{"compound": "a single Mo adatom at a close-packed step of Ta(110)", "method": "DFT-PBEsol", "distance to the nearest Ta atom (at the step's foot) [Å]": 2.44, "Bader charge (at the step's foot) [e]": -0.54, "magnitude of its Hirshfeld spin moment (at the step's foot) [μB]": 0.00}
{"compound": "one Sn adatom on pristine θ-TaN(0001) with Ta termination", "method": "rev-vdW-DF2", "distance to the nearest Ta atom (at the easiest hop's saddle) [Å]": 2.88, "height above the clean surface's outermost atom (at the easiest hop's saddle) [Å]": 2.42, "Bader charge (at the easiest hop's saddle) [e]": -0.07, "magnitude of its Hirshfeld spin moment (at the easiest hop's saddle) [μB]": 0.00}
{"compound": "isolated W adatom on a pseudomorphic Ta monolayer on Mo(110)", "method": "r2SCAN+rVV10", "remark": "the added element's arrangement is assumed", "distance to the nearest Ta atom (at its lowest site) [Å]": 2.51, "height above the clean surface's outermost atom (at its lowest site) [Å]": 1.86, "Bader charge (at its lowest site) [e]": -0.60, "magnitude of its Hirshfeld spin moment (at its lowest site) [μB]": 0.00}